Ga-Zn-O in the amorphous phase (Ga:Zn at. ratio 1:2), O atom (neighbours Zn at 1.86 Å (which has 2 O), Zn at 1.90 Å (4 O), Zn at 2.05 Å (4 O), Zn at 2.10 Å (4 O); 2.67 Å from the defect) at an O vacancy (charge 0; the missing O was bonded to 1 Ga and 3 Zn; nearest metals Zn at 1.4 Å, Ga at 1.7 Å, Zn at 2.5 Å, Zn at 2.7 Å and Zn at 2.8 Å), 1 eV broadening, energy scale calibrated to ZnO's measured peak; r²SCAN with a full core hole (remark: not checked against measurements; a learned potential made the glass); O K-edge absorption cross section at the 1st of 2 peaks: 1.03 Mb; absolute height of the 2nd of 2 peaks in the oxygen K-edge absorption spectrum: 0.95 Mb
Ga-Zn-O in the amorphous phase (Ga:Zn at. ratio 1:1), O atom (neighbours Ga at 1.84 Å (which has 4 O), Ga at 1.89 Å (4 O), Zn at 2.03 Å (4 O)), defect-free, quenched sample 8, 1 eV broadening, energy scale calibrated to ZnO's measured peak; LAK with a full core hole on r²SCAN geometries (remark: not checked against measurements; a learned potential made the glass); O K-edge absorption cross section at the 1st of 3 peaks: 1.26 Mb; absolute height of the 2nd of 3 peaks in the oxygen K-edge absorption spectrum: 1.00 Mb; O K-edge XANES peak cross-section (peak 3 of 3): 0.42 Mb
a-InGaZnO₄ (cooling rate 3 K/ps), O atom (neighbours Ga at 1.87 Å (which has 4 O), Ga at 1.95 Å (6 O), In at 2.07 Å (5 O)), defect-free, quenched sample 5, 1 eV broadening, energy scale calibrated to ZnO's measured peak; r²SCAN with half a core hole (remark: not checked against measurements; a learned potential made the glass); O K-edge absorption cross section at the 1st of 5 peaks: 1.05 Mb; absolute height of the 2nd of 5 peaks in the oxygen K-edge absorption spectrum: 1.08 Mb; O K-edge XANES peak cross-section (peak 3 of 5): 0.90 Mb; O K-edge absorption cross section at the 4th of 5 peaks: 0.90 Mb; O K-edge absorption cross section at the 5th of 5 peaks: 0.40 Mb
amorphous In-Ga oxide (In:Ga = 1:1), mean spectrum of 8 random O atoms, defect-free, quenched sample 6, 1 eV broadening, energy scale calibrated to ZnO's measured peak; LAK with a full core hole on r²SCAN geometries (remark: not checked against measurements; a learned potential made the glass); O K-edge absorption cross section at the 1st of 2 peaks: 0.81 Mb; absolute height of the 2nd of 2 peaks in the oxygen K-edge absorption spectrum: 0.90 Mb